First-principles data

Bi12RhTa2TcO28 in P1, (110) surface by r2SCAN (remark: perhaps lowered by a distortion) => surface energy σ 0.56 J m-2
Sc4SiS2 in Cmcm, (130) surface by r2SCAN => surface energy σ 0.95 J m-2
CoAuO2(21-30) in P6_3/mmc, hexagonal, no spin by r2SCAN+U => surface energy σ 1.61 J m-2
La2YO3(10-11) in P-3m1, trigonal by r2SCAN+rVV10 => surface energy σ 1.31 J m-2
Zn2GeS4(100) in I-42m, tetragonal by r2SCAN => surface energy σ 0.45 J m-2
Na2LuBiTe4(10-1) in P2/m, monoclinic by r2SCAN+rVV10 => surface energy σ 0.42 J m-2
ZrAl2Si(101) in Pmma, orthorhombic by r2SCAN => surface energy σ 1.25 J m-2
Th5Ag2Sb(310) in I4/mcm, tetragonal by r2SCAN+rVV10 => surface energy σ 1.31 J m-2
NaTe2(100) in I4/mcm, tetragonal by r2SCAN (remark: perhaps lowered by a distortion) => surface energy σ 0.20 J m-2
MgZnSnGeN4 in Pc, (230) surface by r2SCAN (remark: may be polar) => surface energy σ 1.90 J m-2
MgZnAl2As2Te2(001) in P-42_1m, tetragonal by r2SCAN (remark: may be polar) => surface energy σ 1.11 J m-2
NaYTe2(0001) in R-3m, rhombohedral by r2SCAN+rVV10 (remark: may be polar) => surface energy σ 0.97 J m-2